When an In atom (neighbours O at 2.14, 2.15, 2.20, 2.20, 2.35 and 2.59 Å; nearest metal Ga at 3.00 Å; 5.25 Å from the defect) at an O vacancy (charge +1; the missing O was bonded to 2 Ga and 1 Zn; nearest metals Ga at 1.7 Å, Ga at 1.8 Å, Zn at 3.3 Å, Ga at 3.9 Å and In at 3.9 Å) in amorphous InGaZnO4 of low density (5.24 g/cm³) is calculated with LAK on r2SCAN geometries (remark: a learned potential made the glass; this form is never the stable one in HSE06), the atomic s spin population ρ_s in the PAW sphere is 0.001 electrons, the p-electron spin moment of the atom within its PAW sphere is 0.001 electrons and the local d spin magnetization in the PAW sphere is 0.001 electrons.